Calculations on Mg2ZnO3 (I4/mmm) with GW (G0W0 from PBE) yield a computed bandgap of 4.35 eV.